Calculated properties

Compound  Space group  Functional  Result
P5SSc6  C2/m  r²SCAN  interband ε_2 at 3 eV 11; interband ε_2 at 5 eV 9.3
CsLiSbCl6  P312  r2SCAN+rVV10  heat of formation -1.5 eV atom⁻¹